At the HSE06+BSE level, InTlCl6 [C2, no. 5] (ε_biax = -2.4% in the (001) plane) shows an EB of the lowest-lying direct exciton of 1.314 eV, an energy of the lowest optically active exciton of 2.789 eV and a refractive index n at 589 nm with electron-hole interaction of 2.064.
At the HSE06+BSE level, Nb2Ca2O7 [C2/m, no. 12] shows an EB of the lowest-lying direct exciton of 1.790 eV, an energy of the lowest optically active exciton of 4.196 eV and a refractive index n at 589 nm with electron-hole interaction of 1.932. In experiments on Nb2Ca2O7 (P21), the refractive index is 2.16 (single crystal, middle principal value).
At the HSE06+BSE level, scheelite SrWO4 [I41/a] (+3% uniaxial strain along [110], other dimensions held) shows an EB of the lowest-lying direct exciton of 1.888 eV, an energy of the lowest optically active exciton of 4.540 eV and a refractive index n at 589 nm with electron-hole interaction of 1.924. Experimentally, unstrained SrWO4 (I41/a) has a refractive index of 1.8719 (at 589 nm, along c).
According to G0W0+BSE, AlNbF8 [Amm2] has an EB of the lowest-lying direct exciton of 3.025 eV and a refractive index n at 589 nm with electron-hole interaction of 1.403.
According to HSE06+BSE, SeO2 [P212121, no. 19] has an EB of the lowest-lying direct exciton of 1.092 eV, an energy of the lowest optically active exciton of 3.869 eV and a refractive index n at 589 nm with electron-hole interaction of 2.177. Measurements on SeO2 (P42/mbc) find a refractive index of 1.76 (at 589 nm).
According to HSE06+BSE, Mg2LaTaO6 [R-3] (at 2.5 GPa) (remark: doubtful) has an EB of the lowest-lying direct exciton of 1.023 eV, an energy of the lowest optically active exciton of 5.079 eV, an onset energy of strong light absorption (abs. coeff. 10/μm) of 4.927 eV, a 589 nm reflectivity of 12.67 % and a 589 nm refractive index of 2.105.
At the G0W0+BSE level, Na2H4InO4Br [P4/nmm, no. 129] shows an EB of the lowest-lying direct exciton of 1.196 eV, an energy of the lowest optically active exciton of 5.119 eV and a refractive index n at 589 nm with electron-hole interaction of 1.671.
According to HSE06+BSE, hcp Ar [P63/mmc, no. 194] has an EB of the lowest-lying direct exciton of 2.439 eV, an energy of the lowest optically active exciton of 7.761 eV and a refractive index n at 589 nm with electron-hole interaction of 1.384. As measured, Ar (solid, Fm-3m) has an exciton binding energy of 2.36 eV (depends on the exciton model applied) and a refractive index of 1.29 (20 K).